Task: estimate the PBEsol result for Nb2In7C in R-3m, #166 (wavelength: 633, thickness: 10).
Answer: yellowness (b*) 2, CIE 1976 a,b chroma 2, solar absorptance α_s (flat surface) 18 %, daylight transmittance at a film thickness of 10 nm 13 %, photon-energy span of the hyperbolic band 0.00 eV and polarization contrast in reflectance at 633 nm 10 points

Q: What does PBEsol give for Mg2RuRh in Fm-3m, #225 (wavelength: 633, thickness: 10)?
A: The yellowness (b*) is 2, the CIE 1976 a,b chroma is 13, the solar absorptance α_s (flat surface) is 27 %, the daylight transmittance at a film thickness of 10 nm is 46 %, the photon-energy span of the hyperbolic band is 0.00 eV and the polarization contrast in reflectance at 633 nm is 0 points.

Q: What does PBEsol give for PtZnGe in Pnma, #62 (wavelength: 633, thickness: 10)?
A: The yellowness (b*) is 21, the CIE 1976 a,b chroma is 21, the solar absorptance α_s (flat surface) is 27 %, the daylight transmittance at a film thickness of 10 nm is 42 %, the photon-energy span of the hyperbolic band is 0.00 eV and the polarization contrast in reflectance at 633 nm is 4 points.

Q: What does PBEsol give for CsRhPd2Sb2 in P-3m1, #164 (wavelength: 633, thickness: 10)?
A: The yellowness (b*) is 6, the CIE 1976 a,b chroma is 11, the solar absorptance α_s (flat surface) is 49 %, the daylight transmittance at a film thickness of 10 nm is 51 %, the photon-energy span of the hyperbolic band is 0.84 eV and the polarization contrast in reflectance at 633 nm is 26 points.

Q: What does r2SCAN give for MgHgIn in I4mm, #107 (wavelength: 260, thickness: 10)?
A: The yellowness (b*) is 2, the CIE 1976 a,b chroma is 2, the solar absorptance α_s (flat surface) is 11 %, the daylight transmittance at a film thickness of 10 nm is 19 %, the photon-energy span of the hyperbolic band is 0.00 eV and the polarization contrast in reflectance at 260 nm is 0 points.

Q: What does PBEsol give for NaIrO3 in Cmcm (wavelength: 633, thickness: 10)?
A: The yellowness (b*) is 3, the CIE 1976 a,b chroma is 14, the solar absorptance α_s (flat surface) is 63 %, the daylight transmittance at a film thickness of 10 nm is 58 %, the photon-energy span of the hyperbolic band is 1.40 eV and the polarization contrast in reflectance at 633 nm is 16 points.

Task: estimate the PBEsol result for SrAlSi3 in I4mm, #107 (wavelength: 300, thickness: 10).
Answer: yellowness (b*) -2, CIE 1976 a,b chroma 3, solar absorptance α_s (flat surface) 35 %, daylight transmittance at a film thickness of 10 nm 18 %, photon-energy span of the hyperbolic band 0.84 eV and polarization contrast in reflectance at 300 nm 14 points

Q: What does PBEsol give for Li2SnBi in P4/mmm (wavelength: 633, thickness: 10)?
A: The yellowness (b*) is 10, the CIE 1976 a,b chroma is 12, the solar absorptance α_s (flat surface) is 18 %, the daylight transmittance at a film thickness of 10 nm is 54 % and the polarization contrast in reflectance at 633 nm is 27 points.